Computed values

Calculations on a sheet of MoSSe [Cm] (3 layers) with MACE-MPA-0+D3(BJ) (machine-learned potential) yield a cleavage energy of 0.56 J m⁻².
With PET-OMat-S+D3(BJ) (machine-learned potential), we obtain for a freestanding sheet of monoclinic silver tetrachloroaluminate [C2/m] (4-layer-thick film) a cleavage energy of 0.23 J m⁻².